- monoclinic TbTa₂SbO₈ (C2): DFT-r2SCAN shear modulus 68.7 GPa, Young's modulus 178 GPa
- tetragonal RbPb₂Cl₅ (I4/mcm): PBEsol, harmonic lowest optical phonon at Γ (negative if imaginary) by PBEsol 33 cm⁻¹, highest phonon at Γ without the LO shift by PBEsol 216 cm⁻¹, lowest phonon among the waves that double the cell (negative if imaginary) by PBEsol 19 cm⁻¹, most imaginary phonon (negative, or 0 if there is none) by PBEsol 0 cm⁻¹, top of the phonon spectrum by PBEsol 224 cm⁻¹, mean phonon frequency by PBEsol 105 cm⁻¹